Compound, Symmetry, Theory, Energy of mixing from CaSnS2 and CaSnSe2 in the P4/mmm structure [meV/atom]
Ca2SSe3Sn2, I4/mmm, HSE06, 3.937